Computed values

crystal  case  theory  remark  molecular ΔE_ads (negative for binding) [eV]
methylated amorphous SiO2 with 2.8 × 10¹⁴ Si-CH3/cm² and 1.4 × 10¹⁴ OH/cm² (SiOCH model)  SiH3(NSi2H6) adsorbed, 1.45 nm² cell  r2SCAN+rVV10  not checked against measurements; one patch of a glass that a learned potential made; the slab may have a lower form  -0.53